DFT results

Co3Si (Fm-3m, no. 225); HISS; net spin moment: 1.21 Bohr magnetons per atom
In2Ga2AsP3 (Pmm2); DFT (PBEsol); ΔEf: -0.27 eV per atom